Simulation summary

crystal, symmetry, system, functional, remark, result
4H-SiC, P63mc, "S on C's site next to interstitial C, on the hexagonal site of C, net spin 0 μB at charge +2 and 1 μB at charge +1", DD-r2SCAN, it has rearranged away from the named sites; the pair isn't bound at some charges, (+/2+) CTL above the VBM 1.36 eV; (+/2+) CTL below the CBM 2.14 eV
Si (silicon), -, "Bi_Si–Nᵢ center, lowest formation energy configuration for each q", DD-r2SCAN, -, (+/2+) CTL above the VBM 0.08 eV; rate of change with pressure of ET − EV for the (+2/+1) level -1 meV/GPa; pressure coefficient of EC − ε(+2/+1) -16 meV/GPa
rhombohedral yttrium oxyfluoride, "R-3m, no. 166", point defect Agᵢ, r2SCAN with HSE06 band edges, a lower state may be missing; less sure for a partly filled d or f shell; the host's gap may be too narrow, (-/+) CTL above the VBM 5.40 eV; (-/+) CTL below the CBM 1.24 eV
interstitial Mo in a-SiN:H with 20 at.% H, -, "energetically preferred site of each cell, arithmetic mean over cells", HSE06 on r2SCAN geometries, not checked against measurements; the glass is a bond-switching model; the guest binds to a flaw of the glass in some cells, (+/3+) CTL above the VBM 1.20 eV
HfO2, Pca21, "Y on Hf's site next to a vacancy of O, in its lowest form at each charge", r2SCAN, its two charges lie on unlike sites or axes; not checked against measurements, acceptor ionization energy (-/0) 3.66 eV; rate of change with pressure of ET − EV for the (0/-1) level 4 meV/GPa; pressure coefficient of EC − ε(0/-1) 7 meV/GPa
wurtzite GaN, P63mc, "Sn on Ga's site next to a vacancy of Ga, in its lowest form at each charge", r2SCAN, not checked against measurements, (2-/-) CTL above the VBM 1.50 eV; rate of change with pressure of ET − EV for the (-1/-2) level 5 meV/GPa; pressure coefficient of EC − ε(-1/-2) 31 meV/GPa
alpha-quartz silicon dioxide, "P3₂21, no. 154", "B_Si–Ge_Si center, spin-polarized, total moment 2 μB at charge state +1 and 1 μB at charge state 0, not the lowest-energy structure but a metastable one at charge state 0", r2SCAN, one charge would lose its carrier to a band; this method missed its lab check, (0/+) CTL above the VBM -0.17 eV; donor ionization energy (0/+) 6.78 eV
HfZrO₄ (HZO), "Pc, no. 7", "point defect Oᵢ, overall spin moment 1 μB when the defect charge is -1, 0 μB when it is -2", DD-r2SCAN, one charge is never the lowest (negative U), (2-/-) CTL above the VBM 2.12 eV; (2-/-) CTL below the CBM 4.21 eV
rock-salt lead(II) selenide, -, point defect La_Pb, HSE06 + a hydrogenic model with r2SCAN's band mass, "spin-orbit coupling matters here, and is left out; less sure for a partly filled d or f shell; this method missed its lab check", (0/+) CTL above the VBM 0.72 eV; donor ionization energy (0/+) 0.00 eV
C-type scandium(III) oxide, -, "Zr_Sc–Va_O center, lowest formation energy configuration for each q", DD-r2SCAN, its two charges lie on unlike sites or axes; not checked against measurements, (0/+) CTL above the VBM 5.40 eV; rate of change with pressure of ET − EV for the (+1/0) level 2 meV/GPa; pressure coefficient of EC − ε(+1/0) 6 meV/GPa
cristobalite-like germanium diselenide, "I-42d, no. 122", point defect Pᵢ, G0W0 from r2SCAN + r2SCAN+rVV10 relaxation energies, a lower state may be missing; the guest may have taken a host atom's site; not converged with the cell's size; not checked against measurements, (-/+) CTL above the VBM 1.18 eV
single interstitial Co atom in a-GeO₂, -, "energetically preferred site of each cell, arithmetic mean over cells", HSE06 on r2SCAN geometries, not checked against measurements; a learned potential made the glass; inside a band, (2+/3+) CTL above the VBM -0.16 eV
CuAu-ordered AlAs₂Ga, "P-4m2, no. 115", "point defect Nb_Ga, ordered phase of the alloy", HSE06, less sure for a partly filled d or f shell, (0/+) CTL above the VBM 0.50 eV; donor ionization energy (0/+) 1.34 eV
Cl adatom adsorbed above the outer Se atomic plane of free-standing monolayer Janus 2H-WSSe, -, -, HSE06, depends on the cell's size; such values missed their lab check, (0/+) CTL above the VBM -0.22 eV; donor ionization energy (0/+) 2.46 eV; ε(+1/0) vs. vacuum -6.04 eV
Si2CN4, Aea2, Y on C's site, r2SCAN with HSE06 band edges, a charge may not be stable; less sure for a partly filled d or f shell; the host's gap may be too narrow; this method missed its lab check, (+/2+) CTL above the VBM 1.68 eV; (+/2+) CTL below the CBM 4.09 eV; (0/+) CTL above the VBM 1.82 eV; donor ionization energy (0/+) 3.96 eV
single nickel adatom on a free-standing 2H-MoS₂ monolayer compressed biaxially by 2%, -, -, HSE06, such values missed their lab check, (0/+) CTL above the VBM 0.91 eV; donor ionization energy (0/+) 1.59 eV; ε(+1/0) vs. vacuum -5.37 eV; acceptor ionization energy (-/0) 2.73 eV; (-/0) CTL below the CBM -0.23 eV; ε(0/-1) vs. vacuum -3.55 eV
MgAl2O4 spinel, Fd-3m, interstitial Mn, DD-RSH-CAM, a lower state may be missing; less sure for a partly filled d or f shell; the host's gap may be too wide; this method missed its lab check, (-/+) CTL above the VBM 8.59 eV; (-/+) CTL below the CBM 0.65 eV
hexagonal lanthanum(III) oxide, -, "point defect N_O, spin-polarized, total moment 0 μB at charge state +7 and 1 μB at charge state +6, not the lowest-energy structure but a metastable one at charge state +6", r2SCAN, it has rearranged away from the named sites; one charge is never the lowest (negative U); an unsure charge correction; this method missed its lab check, (6+/7+) CTL above the VBM 2.93 eV; (6+/7+) CTL below the CBM 1.30 eV
ZnSe (zinc(II) selenide), -, "point defect Se_Zn, overall spin moment 0 μB when the defect charge is +2, 1 μB when it is +1", r2SCAN, one charge would lose its carrier to a band; this method missed its lab check, (+/2+) CTL above the VBM -0.09 eV; (+/2+) CTL below the CBM 1.96 eV
luzonite AlAs₄Ga₃, "P-43m, no. 215", "point defect Na_Ga, ordered phase of the alloy", HSE06, -, acceptor ionization energy (-/0) 0.35 eV; (-/0) CTL below the CBM 1.32 eV; (2-/-) CTL above the VBM 0.66 eV; (2-/-) CTL below the CBM 1.02 eV
HfSiO₄ (hafnium orthosilicate), "I4₁/amd, no. 141", "point defect Co_Hf, overall spin moment 4 μB when the defect charge is -1, 3 μB when it is -2", r2SCAN, this method missed its lab check, (2-/-) CTL above the VBM 2.14 eV; (2-/-) CTL below the CBM 3.86 eV
rutile stannic oxide, "P4₂/mnm, no. 136", "point defect Rh_Sn, overall spin moment 2 μB when the defect charge is +1, 1 μB when it is 0", HISS, this method missed its lab check, (0/+) CTL above the VBM 1.13 eV; donor ionization energy (0/+) 2.92 eV
AlGaSb₂, "P-4m2, no. 115", "point defect Mg_Al, ordered phase of the alloy", DD-RSH-CAM + a hydrogenic model with r2SCAN's band mass, "spin-orbit coupling matters here, and is left out; this method missed its lab check", acceptor ionization energy (-/0) 0.02 eV; (-/0) CTL below the CBM 1.14 eV
tetragonal PbTiO3, P4mm, "C on O's site, on the 2c site with 2 Ti neighbours at a mean 1.97 Å", DD-RSH-CAM, an unsure finite-size correction, (4+/6+) CTL above the VBM 1.62 eV; (4+/6+) CTL below the CBM 2.24 eV
MgSe₂Zn, "P-4m2, no. 115", "point defect Ge_Se, ordered phase of the alloy", DD-RSH-CAM, -, (+/2+) CTL above the VBM 1.21 eV; (+/2+) CTL below the CBM 2.54 eV; (0/+) CTL above the VBM 1.50 eV; donor ionization energy (0/+) 2.25 eV; acceptor ionization energy (-/0) 2.39 eV; (-/0) CTL below the CBM 1.36 eV
Aurivillius-phase SBT, "Cmc2₁, no. 36", point defect Ptᵢ, G0W0 from r2SCAN + r2SCAN relaxation energies, "a lower state may be missing; spin-orbit coupling matters here, and is left out; less sure for a partly filled d or f shell; an unsure finite-size correction; the carriers may be the host's own; a charge may not be stable; the host's gap is unsure; a doubtful quasiparticle; not converged with the cell's size; not checked against measurements", (4+/5+) CTL above the VBM 0.38 eV
monoclinic gallia, -, "C_O–Ca_Ga center, lowest formation energy configuration for each q", HSE06, the pair may not be bound; its two charges lie on unlike sites or axes; not checked against measurements, (2-/0) CTL above the VBM 3.66 eV; rate of change with pressure of ET − EV for the (0/-2) level 26 meV/GPa; pressure coefficient of EC − ε(0/-2) 21 meV/GPa
AlGa₃P₄, "P-43m, no. 215", "point defect Se_P, ordered phase of the alloy", DD-RSH-CAM + a hydrogenic model with r2SCAN's band mass, this method missed its lab check, (0/+) CTL above the VBM 2.33 eV; donor ionization energy (0/+) 0.04 eV
GaAs (gallium(III) arsenide), -, "Zn_Ga–Va_As center, overall spin moment 0 μB when the defect charge is +2, 1 μB when it is +1", HISS, one charge is never the lowest (negative U); this method missed its lab check, (+/2+) CTL above the VBM 0.71 eV; (+/2+) CTL below the CBM 1.01 eV
2% biaxially tensile-strained free-standing ML 2H-WSe₂ containing one Ti_W defect, -, -, dielectric-dependent range-separated hybrid r2SCAN, such values missed their lab check, (0/+) CTL above the VBM 0.22 eV; donor ionization energy (0/+) 2.07 eV; ε(+1/0) vs. vacuum -5.63 eV; acceptor ionization energy (-/0) 1.05 eV; (-/0) CTL below the CBM 1.24 eV; ε(0/-1) vs. vacuum -4.80 eV
Ta3N5, Cmcm, "Pd on Ta's site, on the 4c site with 6 N neighbours at a mean 2.08 Å", HSE06, less sure for a partly filled d or f shell, (2+/3+) CTL above the VBM 1.41 eV; (2+/3+) CTL below the CBM 0.86 eV; (2-/2+) CTL above the VBM 1.41 eV; (2-/2+) CTL below the CBM 0.86 eV
AlAs₈Ga₇, "F-43m, no. 216", "point defect Rh_Al, ordered phase of the alloy", HSE06, "spin-orbit coupling matters here, and is left out; less sure for a partly filled d or f shell; a lower state may be missing", (0/+) CTL above the VBM 0.50 eV; donor ionization energy (0/+) 0.98 eV; acceptor ionization energy (-/0) 0.75 eV; (-/0) CTL below the CBM 0.73 eV